Computed values

crystal & symmetry & functional & CBM effective mass [m_e] \\
\hline
Cs2K2OIBr & I4mm & DFT-HSE06 & 0.38 \\
K2CaCdSb2 & P-4m2 & DFT-PBEsol & 0.11 \\
AlIn$_2$ScN$_4$ & Cmmm & WC & 0.16 \\
Be4CdZn3Te8 & P3m1 & DFT-r2SCAN & 0.36 \\
Al$_4$CS$_2$O$_2$ & Cmc2$_1$ & DFT (LDA) & 0.34 \\
CdLi$_2$SiSe$_2$STe & Cm & DFT-PBEsol & 0.19 \\
SrSb$_2$HfO$_6$ & R3 & DFT-r2SCAN & 0.79 \\
Ba2OPo & P4/nmm & DFT-HSE06 & 0.35 \\